[HSE] interstitial hydrogen in low-density amorphous InGaZnO4 (5.24 g/cm³), EF at CBM, ½H2 as reference state, 168-atom structure no. 8 (remark: a learned potential made the glass; the activation energy is too high, to judge by measurements): combined formation (lowest) and long-range migration energy, E_f + Eb, in the +1 charge state = 0.53 eV